When one H2O molecule in low-density amorphous SiO2 (at one cell's lowest site, centred 2.99 Å from the nearest atom of the undisturbed glass, closest contact H to O 2.39 Å) is calculated with r²SCAN+rVV10 (remark: not checked against measurements; the glass is a bond-switching model), the incorporation energy E_inc (free-gas reference, negative means bound) is -0.55 eV and the zero-point correction to the dissolution energy is 0.07 eV.